The reaction [C7H17NO2Si]H* + MoCl5 → [C7H17NO2Si]MoCl4* + HCl at a full inhibitor layer of (3-aminopropyl)triethoxysilane (bound by APTES + H* → SiC7H18NO2* + C2H6O; 1.4 per nm²), less one molecule per cell, on amorphous SiO2 with 4.1 OH per nm² (1.45 nm² cell, gas at 10 Pa) was studied in transition-state theory on rev-vdW-DF2//r2SCAN+rVV10 (remark: not checked against measurements; an unconfirmed saddle; one patch of a glass that a learned potential made; the slab has a lower form; with estimated vibrations), where its log10[k(400 °C)/s⁻¹] for the adsorbed precursor state reacting equals 2.3.